First-principles data

Within r2SCAN, Se_As in InAlAsSb [R3m, rhombohedral] (1 in 7) (remark: doubtful: it includes the strain energy of another functional's geometry) is found to have a substitution energy of 0.43 eV.